Calculated properties

Q: What does r2SCAN+rVV10 give for bis(ethylbenzene)molybdenum adsorbed on amorphous Al2O3 with 7.2 F per nm² (2.22 nm² cell) (remark: one patch of a glass that a learned potential made; the slab has a lower form)?
A: The shortest carbon–aluminum distance, from the molecule to the surface is 2.26 angstrom and the net Bader charge of the adsorbed molecule is 0.10 e.